First-principles data

crystal, space group, case, functional, static k value
CsKNa2C4, Pmm2, -, PBEsol, 9
Li2CdSnS4, I-42m, -, r²SCAN, 8
aluminum vanadate, C2/m, -, PBEsol, 22
K2ScInI4Br2, P-1, on the lattice of Rb2ScInI4Br2, PBEsol, 14